Computed values

Crystal  Space group  Method  Calculated band gap including spin-orbit coupling [eV]
Sn₂FeNb₆  #189  r2SCAN meta-GGA  0.00
Au₂PtSc₃  #123  r2SCAN meta-GGA  0.00
Zn₂YbSb₂  #164  HSE06 hybrid DFT  0.00
Hf3Zr2Si4  P21/c  r2SCAN meta-GGA  0.00